Calculated properties

formula & space group & expt. & theory & remark & result \\
\hline
rhombohedral YAlO₃ (yttrium orthoaluminate) & R32 & YAlO3 (perovskite, Pnma): formation enthalpy = -1813.4 kJ/mol, or -3.7589 eV/atom (298 K) & r2SCAN+rVV10 & doubtful: it includes the strain energy of another functional's geometry & formation energy -3.5 eV per atom \\
BaCaF2Cl2 & R3m & - & PBE+D3 & - & lowest optical phonon at the zone centre (negative if imaginary) 31.36 cm⁻¹ \\
orthorhombic Al₂GaP₂As & Imm2 & - & SevenNet-0 (machine-learned potential) & - & volume 22 Å³ per atom \\
cubic TlAs & Pm3̄m & - & r2SCAN & - & formation energy 0.4 eV per atom \\